{"formula": "BaZr4N6", "sg": "P2/c, #13", "case": "He interstitial (He_{i})", "xc": "revTPSS", "change in total magnetization of the cell upon insertion of one He atom [μB]": 0.00}
{"formula": "KLaO2", "sg": "P6_3/mmc, #194", "case": "He interstitial (He_{i})", "xc": "r²SCAN", "change in total magnetization of the cell upon insertion of one He atom [μB]": 0.00}
{"formula": "MgTa2O6", "sg": "Pbcn, #60", "case": "He interstitial (He_{i})", "xc": "r²SCAN", "change in total magnetization of the cell upon insertion of one He atom [μB]": 0.00}
{"formula": "Ca2Y3Ni10Ir2", "sg": "Imm2, #44", "case": "He interstitial (He_{i})", "xc": "r²SCAN", "change in total magnetization of the cell upon insertion of one He atom [μB]": 0.00}
{"formula": "Ni2PtAl3", "sg": "Cmmm", "case": "interstitial He", "xc": "r²SCAN", "change in total magnetization of the cell upon insertion of one He atom [μB]": 0.00}
{"formula": "Sc2Hf5N8", "sg": "I4/mmm, #139", "case": "He interstitial (He_{i})", "xc": "r²SCAN", "change in total magnetization of the cell upon insertion of one He atom [μB]": 0.00}
{"formula": "FeNiP6", "sg": "C2/m, #12", "case": "He interstitial (He_{i})", "xc": "r²SCAN", "change in total magnetization of the cell upon insertion of one He atom [μB]": 0.00}
{"formula": "delta-Ni2Al3", "sg": "P-3m1", "case": "interstitial He", "xc": "r²SCAN", "change in total magnetization of the cell upon insertion of one He atom [μB]": 0.00}
{"formula": "Sc4Ta4SiC6", "sg": "P2/m, #10", "case": "He interstitial (He_{i})", "xc": "r²SCAN", "change in total magnetization of the cell upon insertion of one He atom [μB]": 0.00}
{"formula": "delafossite AgAlO2", "sg": "R-3m, #166", "case": "He interstitial (He_{i})", "xc": "r²SCAN", "change in total magnetization of the cell upon insertion of one He atom [μB]": 0.00}